Computed values

Q: What does r²SCAN+rVV10 give for Bi_6 cluster on hydroxylated α-Al$_2$O$_3$(0001) with 15.3 bridging OH groups per nm² (most stable three-dimensional or standing geometry)?
A: The shortest intracluster Bi–Bi distance is 3.00 Å, the shortest distance to a surface H atom is 2.97 Å, the Bader net charge on the supported cluster (positive = electron-deficient) is 0.10 e, the cluster-projected net spin moment, Hirshfeld scheme is 0.0 Bohr magnetons and the E$_{adh}$ (vs. isolated cluster at its as-adsorbed geometry, positive if bound) is 1.03 eV.